Simulation summary

DFT (PBEsol) gives barium zinc bismuth antimonide (Ba2ZnBiSb) in Cmc21 an energy of mixing from Ba2ZnBi2 and Ba2ZnSb2 in the Cmc21 structure of -0.526 meV/atom.